Computed values

hexagonal ZrB2 (P6/mmm), Bi_{B} by r2SCAN (remark: not checked against measurements; may not be converged with the cell's size) -> dissolution energy of Bi with elemental bulk Bi and B as reference states 10.03 eV
cubic RhAl (Pm-3m), one S atom captured by the Al monovacancy, S neighboring 8 Rh and 5 Al, vacancy creation included, reference states: S2(g) for added S, elemental aluminum for removed Al by PBEsol on rescaled r2SCAN geometries (remark: not checked against measurements) -> solution energy without ZPE correction 2.87 eV, dissolution energy with r2SCAN zero-point correction 2.89 eV
hexagonal V2AlC (P63/mmc), Nb_{Al} by optB86b-vdW on r2SCAN geometries (remark: not checked against measurements) -> dissolution energy of Nb with elemental bulk Nb and Al as reference states 0.98 eV
ZrSi2 (Cmcm), Fe on Si's site, the lowest of the inequivalent sites by RPBE on r2SCAN geometries (remark: not checked against measurements) -> dissolution energy of Fe with elemental bulk Fe and Si as reference states 0.91 eV
cubic WN (Pm-3m), Pt_{W} by RPBE on r2SCAN geometries (remark: not checked against measurements) -> dissolution energy of Pt with elemental bulk Pt and W as reference states 3.14 eV
hexagonal TaN (P-62m), Mg_{i} by PBEsol on r2SCAN geometries (remark: not checked against measurements; may not be converged with the cell's size) -> Mg defect formation energy (reference: elemental bulk Mg) 9.59 eV
IrO2 (P42/mnm), Ag on O's site, rich limits set by the pure elements or spontaneous vacancies, ignoring other compounds by r2SCAN (remark: not checked against measurements) -> heat of solution of bulk silver at the Ir-rich limit 5.41 eV, heat of solution of bulk silver at the O-rich limit 6.84 eV
ZrN (Fm-3m), O trapped at a vacancy of N, O next to 6 Zr, including the vacancy's formation, O taken from H2O with release of H2, removed N referred to the pure element by RPBE on rescaled r2SCAN geometries (remark: not checked against measurements) -> solution energy without ZPE correction 0.94 eV, dissolution energy with r2SCAN zero-point correction 0.72 eV
cubic NiSi2 (Fm-3m), Ta_{Ni} by PBEsol on r2SCAN geometries (remark: not checked against measurements) -> dissolution energy of Ta with elemental bulk Ta and Ni as reference states 2.97 eV
CoSi (P213), interstitial Br, most stable site, Br next to 3 Co and 3 Si, host Co displaced off the lattice sites, Br taken from HBr with release of H2 by PBEsol on rescaled r2SCAN geometries (remark: not checked against measurements; the small cell strains the interstitial, raising its energy) -> solution energy without ZPE correction 10.76 eV, dissolution energy with r2SCAN zero-point correction 10.78 eV
hexagonal WC (P-6m2), Ar_{i}, preferred site, Ar(g) reference state by RPBE on rescaled r2SCAN geometries (remark: not checked against measurements; the small cell strains the interstitial, raising its energy) -> solution energy without ZPE correction 16.58 eV, dissolution energy with r2SCAN zero-point correction 16.65 eV
cubic Ni3Si (Pm-3m), Cr_{Si} by optB86b-vdW on r2SCAN geometries (remark: not checked against measurements) -> dissolution energy of Cr with elemental bulk Cr and Si as reference states 2.12 eV
NbN (P-6m2), Cl trapped at a vacancy of N, Cl next to 6 Nb and 8 N, including the vacancy's formation, Cl taken from HCl with release of H2, removed N referred to the pure element by r2SCAN (remark: not checked against measurements) -> solution energy without ZPE correction 5.37 eV, dissolution energy including zero-point vibrational energy 5.40 eV
amorphous GeSe2, one CO2 molecule, at one cell's lowest site, centred 3.14 Å from the nearest atom of the undisturbed glass, closest contact C to Se 3.28 Å by r2SCAN+rVV10 (remark: not checked against measurements; a learned potential made the glass) -> ΔE_sol (free gas → dissolved state, negative if exothermic) -0.41 eV, zero-point correction to the dissolution energy 0.01 eV
hexagonal TaSi2 (P6222), Sc_{Si}, Δμi ≤ 0 and vacancy E_f ≥ 0 as the only bounds on the rich limits, no limits from other compounds by optB86b-vdW on r2SCAN geometries (remark: not checked against measurements) -> heat of solution of bulk scandium at the Ta-rich limit 0.48 eV, heat of solution of bulk scandium at the Si-rich limit 1.16 eV
H12Si108 model of a-Si:H with 10% H, one Kr atom, site of lowest insertion energy in one supercell, nearest atom of the unperturbed glass 2.48 Å from its center, tightest contact Kr–H 2.69 Å by PBE0-D3(BJ) on r2SCAN+rVV10 geometries (remark: not checked against measurements; a learned potential made the glass) -> ΔE_sol (free gas → dissolved state, negative if exothermic) -0.19 eV
hexagonal Ti (P63/mmc), Li_{i} by r2SCAN (remark: not checked against measurements) -> Li defect formation energy (reference: elemental bulk Li) 2.77 eV
an extra Rh atom in amorphous LaAlO3, charge -1, Fermi level at mid-gap, mean over cells' lowest sites by r2SCAN+rVV10 on r2SCAN geometries (remark: not checked against measurements; a learned potential made the glass) -> E_sol vs. bulk Rh 2.94 eV, E_sol (ref. free Rh atom) -2.85 eV
tetragonal Ru2Al3 (I4/mmm), Mg_{Al}, most favorable crystallographically distinct site by optB86b-vdW on r2SCAN geometries (remark: not checked against measurements) -> dissolution energy of Mg with elemental bulk Mg and Al as reference states 1.30 eV
ZrC (Fm-3m), O trapped at a vacancy of C, O next to 6 Zr, including the vacancy's formation, O taken from H2O with release of H2, removed C referred to the pure element by PBEsol on rescaled r2SCAN geometries (remark: not checked against measurements) -> solution energy without ZPE correction -1.92 eV, dissolution energy with r2SCAN zero-point correction -2.15 eV
added Rh atom in a-La2O3, charge state +1, EF at midgap, averaged over the lowest-energy site of each cell by PBEsol on r2SCAN geometries (remark: not checked against measurements; a learned potential made the glass; the glass settled further in some cells) -> E_sol vs. bulk Rh 1.16 eV, E_sol (ref. free Rh atom) -5.51 eV
an extra Zn atom in amorphous ZrSiO4, charge 0, mean over cells' lowest sites by PBEsol on r2SCAN geometries (remark: not checked against measurements; a learned potential made the glass) -> E_sol vs. bulk Zn 1.40 eV, E_sol (ref. free Zn atom) -0.18 eV
an extra Rh atom in amorphous ZrO2, charge +3, Fermi level at mid-gap, mean over cells' lowest sites by r2SCAN+rVV10 on r2SCAN geometries (remark: not checked against measurements; a learned potential made the glass) -> E_sol vs. bulk Rh 1.66 eV, E_sol (ref. free Rh atom) -4.13 eV
cubic HfC (Fm-3m), one B atom captured by the C monovacancy, B with 6 Hf neighbors, incl. vacancy formation, μ_B from α-B, μ_C from elemental C by r2SCAN+rVV10 on rescaled r2SCAN geometries (remark: not checked against measurements) -> solution energy without ZPE correction 1.48 eV